Ruddlesden-Popper Ba$_{2}$O$_{4}$Zr (space group I4/mmm) | r2SCAN+D3(BJ)-ATM | calculated energy gap 3.62 eV
KAlS2 (space group C2) | PBE0 | calculated energy gap 5.11 eV
titanium molybdenum sulfide TiMoS$_{4}$ (space group R3m), -2.4% uniaxial deformation along [1-100], cell otherwise fixed | rVV10 | calculated energy gap 0.00 eV
stannite Cu2CdSnSe4 (space group I-42m), -1.2% biaxial strain in the (100) plane | r2SCAN | calculated energy gap 0.00 eV [measured: unstrained Cu2CdSnSe4 (tetragonal, I-42m): band gap 0.96 eV]
ordered Cd$_{0.75}$Hg$_{0.25}$Te (space group R3m), +2.25% uniaxial deformation along [1-100], cell otherwise fixed | GW (G0W0@HSE06) | calculated energy gap 0.93 eV [measured: Cd0.75Hg0.25Te (alloy, F-43m): optical gap 1.15 eV (film, electrodeposited as x = 0.72, annealed at 300 C with Hg loss, optical absorption)]
intermetallic TiV$_{2}$Ru (space group Immm) | HSE12s | calculated energy gap 0.00 eV
CTiV (space group P3m1), 3 + 3 superlattice | HSE06 | calculated energy gap 0.00 eV
Al2BP3 (space group I-4m2), +2.25% shear strain between [110] and [001] | MGGAC | calculated energy gap 1.65 eV
YSc2GaC (space group P4/mmm) | WC | calculated energy gap 0.00 eV
zirconium tin telluride ZrSn$_{2}$Te$_{6}$ (space group P-31m) | r2SCAN+rVV10 (remark: doubtful: it relaxed to a cell whose proportions differ from the given one's by over 8%) | calculated energy gap 0.00 eV
dolomite-type C$_{2}$MgO$_{6}$Sr, -1% (0001) biaxial strain | HISS+SOC | calculated energy gap 8.11 eV
intermetallic Mg$_{2}$AuSn (space group P4/mmm) | HSE06 | calculated energy gap 0.00 eV